Relaxed structures from a DFT study of a free-standing (101) film of 8 cation layers cut from polar orthorhombic (Pca21) Hf0.5Zr0.5O2; polar axis c, Hf and Zr in alternate planes, with 1 × (O replaced by 2 F) on each face per 37 Å² cell

They can include metastable forms, forms that only their symmetry keeps from distorting, and reference structures, such as a clean host or a free molecule. Many lattices were held, and may come from another functional. Learned potentials proposed many of the starting structures, and made any amorphous part.

A film (4 F, 8 Hf, 30 O and 8 Zr atoms), relaxed in r2SCAN+rVV10:
50
Lattice="5.0387 0 0 0 7.3042 0 0 0 30.3" pbc="T T F"
F 1.408 6.926 6.996
O 0.031 1.839 8.641
F 3.005 4.535 8.591
Hf 1.259 0.133 8.832
O 2.459 1.852 8.867
Zr 1.217 3.474 9.094
O 0.452 5.459 9.26
O 2.993 6.946 9.861
Zr 3.778 1.666 10.373
Hf 3.822 5.251 10.525
O 0.427 0.452 10.778
O 5.022 3.366 10.761
O 2.498 3.59 10.796
O 3.029 1.137 12.242
O 5.029 5.504 12.2
O 2.518 5.675 12.355
Hf 1.26 3.824 12.507
Zr 1.242 0.049 12.595
O 0.528 2.019 13.094
O 3.063 3.504 13.569
Zr 3.759 5.484 14.065
Hf 3.759 1.693 14.176
O 5.024 7.172 14.316
O 0.57 4.427 14.403
O 2.506 7.303 14.469
O 5.025 2.026 15.832
O 3.089 4.902 15.899
O 2.505 2.157 15.985
Hf 1.24 0.331 16.125
Zr 1.241 3.845 16.235
O 0.543 5.825 16.731
O 3.049 0.006 17.205
Zr 3.762 1.976 17.705
Hf 3.78 5.504 17.795
O 0 3.654 17.945
O 0.511 0.888 18.06
O 2.51 3.824 18.102
O 2.949 1.57 19.523
O 5.018 5.739 19.506
O 2.503 5.962 19.541
Hf 1.303 4.078 19.776
Zr 1.259 0.359 19.928
O 0.474 2.382 20.438
O 2.974 3.869 21.037
Zr 3.737 5.854 21.208
O 4.979 0.171 21.435
Hf 3.779 1.889 21.469
O 2.551 0.185 21.662
F 0.488 4.794 21.71
F 3.925 2.405 23.304
